DFT results

Crystal; Space group; Method; Result; observed
AgInS2; R3m, no. 160; r2SCAN shifted to the HSE06 gap; "long-wavelength limit of the optical refractive index n_∞ 2.66; optical permittivity ε_opt 7.05; n at 589 nm 2.95; birefringence Δn at long wavelengths 0.106; optical birefringence at 589 nm 0.196; direct-transition absorption onset at α = 1 × 10⁴ cm⁻¹ 1.82 eV"; AgInS2 (chalcopyrite, I-42d): refractive index 2.5
CuZnPdO4; Imma, no. 74; r2SCAN shifted to the HSE06 gap; "long-wavelength limit of the optical refractive index n_∞ 2.51; optical permittivity ε_opt 6.28; n at 589 nm 2.72; birefringence Δn at long wavelengths 0.068; optical birefringence at 589 nm 0.060; direct-transition absorption onset at α = 1 × 10⁴ cm⁻¹ 2.56 eV"; -
C5H10Cl4N3O2P3; P-1, no. 2; r2SCAN+rVV10 shifted to the HSE06 gap; "long-wavelength limit of the optical refractive index n_∞ 1.66; optical permittivity ε_opt 2.74; n at 589 nm 1.67; birefringence Δn at long wavelengths 0.021; optical birefringence at 589 nm 0.023; V-number 54"; -
Ba5PbS6; C2/m, no. 12; r2SCAN+rVV10 shifted to the HSE06 gap; "long-wavelength limit of the optical refractive index n_∞ 2.26; optical permittivity ε_opt 5.09; n at 589 nm 2.38; birefringence Δn at long wavelengths 0.002; optical birefringence at 589 nm 0.002; V-number 13"; -
K4ReO4; C2/m; r2SCAN shifted to the HSE06 gap; "long-wavelength limit of the optical refractive index n_∞ 1.84; optical permittivity ε_opt 3.40; n at 589 nm 1.87; birefringence Δn at long wavelengths 0.128; optical birefringence at 589 nm 0.157; direct-transition absorption onset at α = 1 × 10⁴ cm⁻¹ 1.67 eV"; -
Na2Cr2TiS6; C2/m, no. 12; r2SCAN shifted to the HSE06 gap; "long-wavelength limit of the optical refractive index n_∞ 2.78; optical permittivity ε_opt 7.72; n at 589 nm 3.99; birefringence Δn at long wavelengths 0.528; optical birefringence at 589 nm 2.181; direct-transition absorption onset at α = 1 × 10⁴ cm⁻¹ 1.94 eV"; -
NaBiCrMoO8; I-4, no. 82; r2SCAN shifted to the HSE06 gap; "long-wavelength limit of the optical refractive index n_∞ 2.32; optical permittivity ε_opt 5.40; n at 589 nm 2.47; birefringence Δn at long wavelengths 0.124; optical birefringence at 589 nm 0.187; V-number 10"; -
ordered Hg0.5Cd0.5Te; Cm, no. 8; r2SCAN+rVV10 shifted to the HSE06 gap; "long-wavelength limit of the optical refractive index n_∞ 3.03; optical permittivity ε_opt 9.16; n at 589 nm 3.21; birefringence Δn at long wavelengths 0.022; optical birefringence at 589 nm 0.045; direct-transition absorption onset at α = 1 × 10⁴ cm⁻¹ 0.78 eV"; -
C20H30N4O10; P-1, no. 2; r2SCAN+rVV10 shifted to the HSE06 gap; "long-wavelength limit of the optical refractive index n_∞ 1.66; optical permittivity ε_opt 2.76; n at 589 nm 1.69; birefringence Δn at long wavelengths 0.248; optical birefringence at 589 nm 0.284; V-number 30"; -
RaHg2F8; I422, no. 97; r2SCAN shifted to the HSE06 gap; "long-wavelength limit of the optical refractive index n_∞ 1.69; optical permittivity ε_opt 2.84; n at 589 nm 1.77; birefringence Δn at long wavelengths 0.111; optical birefringence at 589 nm 0.168; direct-transition absorption onset at α = 1 × 10⁴ cm⁻¹ 2.37 eV"; -
NaIn2TiI6; P1, no. 1; r2SCAN+U+rVV10 shifted to the HSE06 gap; "long-wavelength limit of the optical refractive index n_∞ 2.31; optical permittivity ε_opt 5.32; n at 589 nm 2.65; birefringence Δn at long wavelengths 0.120; optical birefringence at 589 nm 0.380; direct-transition absorption onset at α = 1 × 10⁴ cm⁻¹ 1.96 eV"; -
CsAgB2Br8; P-3, no. 147; r2SCAN+rVV10 shifted to the HSE06 gap; "long-wavelength limit of the optical refractive index n_∞ 1.89; optical permittivity ε_opt 3.57; n at 589 nm 1.93; birefringence Δn at long wavelengths 0.009; optical birefringence at 589 nm 0.010; V-number 34"; -
Na6MnF8; Fm-3m, no. 225; r2SCAN+U shifted to the HSE06 gap; "long-wavelength limit of the optical refractive index n_∞ 1.35; optical permittivity ε_opt 1.83; n at 589 nm 1.36; V-number 85; direct-transition absorption onset at α = 1 × 10⁴ cm⁻¹ 7.02 eV; theoretical E_onset − E_g 2.17 eV"; -
LaCuF6; R-3m, no. 166; r2SCAN shifted to the HSE06 gap; "long-wavelength limit of the optical refractive index n_∞ 1.76; optical permittivity ε_opt 3.09; n at 589 nm 1.81; birefringence Δn at long wavelengths 0.109; optical birefringence at 589 nm 0.132; V-number 17"; -
BaTeF6; C2/m, no. 12; r2SCAN shifted to the HSE06 gap + SOC; "long-wavelength limit of the optical refractive index n_∞ 1.48; optical permittivity ε_opt 2.19; n at 589 nm 1.50; birefringence Δn at long wavelengths 0.000; optical birefringence at 589 nm 0.000; V-number 28"; -
K2Mn2(P2O7)F2; Pbcn, no. 60; r2SCAN+U shifted to the HSE06 gap; "long-wavelength limit of the optical refractive index n_∞ 1.57; optical permittivity ε_opt 2.48; n at 589 nm 1.59; birefringence Δn at long wavelengths 0.015; optical birefringence at 589 nm 0.016; V-number 71"; -